Calculated properties

## 4H-silicon carbide, Ru_i defect, total magnetic moment 0 μB for q = 0 and 1 μB for q = -1
DD-r2SCAN + one-dimensional multiphonon theory with HSE06 coupling results
remark: one charge is never the lowest (negative U); such values missed their lab check badly, and real capture can be far faster
σ_n (direct multiphonon, 300 K, q = 0): 2e-16 cm²

## wurtzite aluminum nitride in P63mc, no. 186, Vac_Al–Sc_Al, total magnetic moment 2 μB for q = -1 and 1 μB for q = -2
r2SCAN + one-dimensional multiphonon theory with HSE06 coupling results
remark: from an extrapolated curve; other routes probably dominate; such values missed their lab check badly, and real capture can be far faster
hole capture cross section by direct multiphonon emission at 300 K for the defect in charge state -2: 3.1e-20 cm²